Calculated properties

crystal; space group; functional; result
Ba2Ti11O24; P1; r2SCAN shifted to the HSE06 gap; "RI at 589 nm (vibration direction 43° from a) 2.20; n(589 nm) at 42° from the b axis 2.29; principal refractive index at 589 nm (axis inclined 6° to c) 2.34"
Cl1 H2 O2 Sc1; P2_1/m, No. 11; r2SCAN+rVV10 shifted to the HSE06 gap; "RI at 589 nm (vibration direction 25° from a) 1.85; refractive index for 589 nm light polarised parallel to the b-axis 1.95; principal refractive index at 589 nm (axis inclined 12° to c) 1.97"